{"compound": "monoclinic NaHgI3", "space_group": "#12", "method": "PBEsol", "hole effective mass (harmonic mean over directions) [m_0]": 0.549, "Voigt–Reuss–Hill shear modulus [GPa]": 3.10, "Young's modulus E in the Hill approximation [GPa]": 8.57, "Poisson's ratio (Voigt–Reuss–Hill average)": 0.385, "longitudinal wave speed cL in a polycrystal [km/s]": 1.796, "S-wave velocity of the polycrystalline material [km/s]": 0.778}
{"compound": "triclinic BaSrPb2Br8", "space_group": "#2", "method": "LDA", "hole effective mass (harmonic mean over directions) [m_0]": 0.943, "Voigt–Reuss–Hill shear modulus [GPa]": 8.34, "Young's modulus E in the Hill approximation [GPa]": 22.24, "maximum zone-centre vibrational frequency of the computational cell [cm-1]": 164.4, "Poisson's ratio (Voigt–Reuss–Hill average)": 0.333}
{"compound": "CaLaAgTe3", "space_group": "P21/m", "method": "PBEsol", "hole effective mass (harmonic mean over directions) [m_0]": 0.364, "Voigt–Reuss–Hill shear modulus [GPa]": 21.69, "Young's modulus E in the Hill approximation [GPa]": 55.09, "Poisson's ratio (Voigt–Reuss–Hill average)": 0.270, "longitudinal wave speed cL in a polycrystal [km/s]": 3.347}
{"compound": "tetragonal K2ScH5", "space_group": "#123", "method": "LDA", "hole effective mass (harmonic mean over directions) [m_0]": 1.784}
{"compound": "rhombohedral Cd5SSeTe3", "space_group": "#160", "method": "r2SCAN+D3(BJ)-ATM", "hole effective mass (harmonic mean over directions) [m_0]": 0.237}
{"compound": "tetragonal CuCd2GaSe4", "space_group": "#82", "method": "OFR2", "remark": "doubtful: the gap is so narrow that the bands may be inverted", "hole effective mass (harmonic mean over directions) [m_0]": 0.133}
{"compound": "tetragonal AlIn3Te4", "space_group": "#97", "method": "HISS", "hole effective mass (harmonic mean over directions) [m_0]": 0.257}
{"compound": "rhombohedral Al2TeSe", "space_group": "#160", "method": "r2SCAN+D3(BJ)", "hole effective mass (harmonic mean over directions) [m_0]": 0.434}
{"compound": "Mg2Cd2SSe3", "space_group": "P3m1", "method": "r2SCAN", "hole effective mass (harmonic mean over directions) [m_0]": 0.472}
{"compound": "Ra2ZnWO6", "space_group": "Fm-3m", "method": "r2SCAN", "hole effective mass (harmonic mean over directions) [m_0]": 1.020}
{"compound": "monoclinic KSnH", "space_group": "#11", "method": "r2SCAN", "hole effective mass (harmonic mean over directions) [m_0]": 0.497}
{"compound": "Rb2BaThSe4", "space_group": "P2/m", "method": "r2SCAN+D3(BJ)+SOC", "remark": "doubtful", "hole effective mass (harmonic mean over directions) [m_0]": 0.748}
{"compound": "orthorhombic HgZnS2", "space_group": "#33", "method": "LDA", "hole effective mass (harmonic mean over directions) [m_0]": 0.186}
{"compound": "monoclinic Cu2In2STe3", "space_group": "#5", "method": "HISS+SOC", "hole effective mass (harmonic mean over directions) [m_0]": 0.224}
{"compound": "trigonal HgMg3Se3Te", "space_group": "#156", "method": "mTASK", "hole effective mass (harmonic mean over directions) [m_0]": 0.339}
{"compound": "orthorhombic Ca2Cd2AsS2Cl", "space_group": "#44", "method": "r2SCAN", "remark": "doubtful", "hole effective mass (harmonic mean over directions) [m_0]": 1.089}
{"compound": "rhombohedral MgHgSeTe", "space_group": "#160", "method": "PBEsol", "remark": "doubtful: the gap is so narrow that the bands may be inverted", "hole effective mass (harmonic mean over directions) [m_0]": 0.079}
{"compound": "orthorhombic SrCu2SiTe4", "space_group": "#23", "method": "TASK", "remark": "doubtful: the gap is so narrow that the bands may be inverted", "hole effective mass (harmonic mean over directions) [m_0]": 0.343}
{"compound": "cubic Li6PO5I", "space_group": "#216", "method": "r2SCAN+D4", "remark": "doubtful", "hole effective mass (harmonic mean over directions) [m_0]": 3.498}
{"compound": "monoclinic BiInF4", "space_group": "#15", "method": "r2SCAN", "hole effective mass (harmonic mean over directions) [m_0]": 1.024}
{"compound": "monoclinic BaSrN6Cl2", "space_group": "#6", "method": "r2SCAN", "remark": "doubtful", "hole effective mass (harmonic mean over directions) [m_0]": 7.105}
{"compound": "monoclinic K2HfBr6", "space_group": "#12", "method": "GAM", "remark": "doubtful", "hole effective mass (harmonic mean over directions) [m_0]": 1.712}
{"compound": "tetragonal TiSiO4", "space_group": "#119", "method": "MS-PBEl", "remark": "doubtful", "hole effective mass (harmonic mean over directions) [m_0]": 3.866}
{"compound": "HgZn3Se3Te", "space_group": "Pmm2", "method": "AM05+U", "hole effective mass (harmonic mean over directions) [m_0]": 0.165}
{"compound": "rhombohedral MgCdZn2O4", "space_group": "#160", "method": "r2SCAN", "hole effective mass (harmonic mean over directions) [m_0]": 0.757}
{"compound": "monoclinic Cd2Si2P3Sb", "space_group": "#5", "method": "r2SCAN", "hole effective mass (harmonic mean over directions) [m_0]": 0.217}
{"compound": "Ga2TaNbO8", "space_group": "P2", "method": "mBEEF", "remark": "doubtful", "hole effective mass (harmonic mean over directions) [m_0]": 1.599}
{"compound": "trigonal Na6OS2", "space_group": "#164", "method": "r2SCAN", "hole effective mass (harmonic mean over directions) [m_0]": 0.946}
{"compound": "rhombohedral Ba4MgTe5", "space_group": "#166", "method": "GAM", "hole effective mass (harmonic mean over directions) [m_0]": 0.485}
{"compound": "rhombohedral MgCd3Pb2O8", "space_group": "#166", "method": "TASK", "remark": "doubtful", "hole effective mass (harmonic mean over directions) [m_0]": 2.259}
{"compound": "tetragonal InAl2P2As", "space_group": "#119", "method": "MVS", "hole effective mass (harmonic mean over directions) [m_0]": 0.336}
{"compound": "Cu2GaScS4", "space_group": "I-42m", "method": "r2SCAN", "hole effective mass (harmonic mean over directions) [m_0]": 1.300}